Computed values

Si-Si bond oxidation in an aqueous medium with ClO⁻ as the oxidant (silicon represented by a SiH(SiH3)2-SiH3 cluster), 3 additional explicit water molecules, 1 M etchant, single-step oxidation
functional: LC-ωPBE-D3(BJ)/SMD//B3LYP-D4
remark: this method missed its lab check
Gibbs energy barrier at 25 °C (largest rise from the reactants or any minimum reached first): 77.2 kJ/mol
log10 of the Eyring rate per bond in s⁻¹ (25 °C, 1 mol/L of etchant): -0.7

cyclo[CCH2CHCHCHCHCH2CH]* → cyclo[CCH2CHCHCHCHCHCH]* + H* on Al-terminated θ-CuAl2(001)
functional: optB88-vdW//rev-vdW-DF2
remark: not checked against measurements
reaction energy (each species adsorbed separately): 0.10 eV

HF-dosed m-HfO2(-111), initially clean, at an uptake of 1.5 HF nm⁻², surface unit cell of 1.31 nm²
functional: rev-vdW-DF2//r2SCAN+rVV10
shift of the vacuum level from the unmodified surface (against the potential deep in the slab): -0.03 eV

the gas-phase reaction CH3CH2SH + SiCl(OSiH3)3 → HCl + Si(OSiH3)3(SCH2CH3), second reactant: a molecular model of a chloride; surface modeled: silica
functional: PW6B95-D3(BJ)//ωB97X-D3(BJ)
remark: not checked against measurements
activation enthalpy at 298 K (from separated reactants, singlet path): 92.3 kJ/mol

bare C-type (bixbyite) In2O3(111), etch step CH3Cl(g) → CH3 (on 1 O) + Cl (on 2 In) (CH3Cl breaking its C-Cl bond), 1.78 nm² supercell
functional: r2SCAN+rVV10
remark: not checked against measurements
activation barrier (from the adsorbed state): 1.55 eV
transition-state energy (relative to the separated reactants): 0.72 eV
reverse barrier: 2.70 eV

Mo(CH3)Cl4 on Mo(321)
functional: rev-vdW-DF2
remark: some starts fell apart, so it may be short-lived
net Bader charge on the adsorbate: -1.46 e
work function change on adsorption (one adsorbate per 1.11 nm²): 0.44 eV
highest harmonic wavenumber of the adsorbate: 3035 cm-1

near-interface oxygen vacancy in a-HfO2/a-InGaZn4O7, 1.8 Å into the amorphous InGaZn4O7 from interface 1, total charge +2, reaction: H in the O vacancy + H on a nearby anion → the vacancy + H2
functional: r²SCAN
remark: one path at one site in one model; the reactants have a lower arrangement; only H's modes are counted, with one too many at the saddle; not checked against measurements
zero-point correction to the forward barrier (with hydrogen): -0.094 eV
zero-point correction to the forward barrier (with deuterium): -0.067 eV
zero-point correction to the reverse barrier (with hydrogen): -0.035 eV
zero-point correction to the reverse barrier (with deuterium): -0.025 eV
zero-point correction to the reaction energy (with hydrogen): -0.059 eV
zero-point correction to the reaction energy (with deuterium): -0.042 eV

the gas-phase dissociative electron attachment e⁻ + SiF3I → SiF2I + F⁻
functional: r2SCAN-D4//ωB97X-D3(BJ)
remark: not checked against measurements
thermochemical threshold energy at 0 K: 3.27 eV